First-principles data

* CoIn2 [Fddd], (010) surface, 9.4 Å film: HSEsol theoretical band gap 0.00 eV
* Ba2Sr4N3H3 [#12]: WC theoretical band gap 1.77 eV
* InBi [Pmmn], (010) surface, 11.3 Å film: HISS+SOC theoretical band gap 0.00 eV
* (010) KBr3 surface [#2], d_slab = 12.3 Å: mTASK theoretical band gap 1.73 eV
* V3Mn2Co [P4/mmm], (110) surface, 4.0 Å film: optPBE-vdW theoretical band gap 0.00 eV
* BiIn3Se6 [#11]: HSE12 theoretical band gap 2.06 eV
* LaY2Ga3N6 [C2]: DFT-HSE06 theoretical band gap 3.61 eV
* Cr2B [I4/mcm]: PBEsol+DMFT theoretical band gap 0.00 eV; vs experiment: band gap 0 eV (tetragonal, metallic, no gap)
* Ta2Pd4Ag3 [C2/m]: mBEEF theoretical band gap 0.00 eV
* (110) antifluorite Mg2Ge surface, d_slab = 11.2 Å: HISS theoretical band gap 0.78 eV; vs experiment: bulk Mg2Ge (Fm-3m): band gap 0.57 eV
* Ag2MnCr2S6 [C2/m], (010) surface, 10.2 Å film: DFT-HSE06 theoretical band gap 1.03 eV
* ScTi2Fe3 [#123]: DFT-HSE06 theoretical band gap 0.00 eV
* KSmS2 [R-3m]: DFT-PBEsol theoretical band gap 0.00 eV
* (100) TiPt7 surface [#139], d_slab = 9.7 Å: DFT-PBEsol theoretical band gap 0.00 eV
* (10-10) MgPb2S3 surface [#164], d_slab = 13.8 Å: DFT-HSE06 theoretical band gap 1.59 eV
* Cs2Fe4SbP3 [#38]: PBEsol+DMFT theoretical band gap 0.00 eV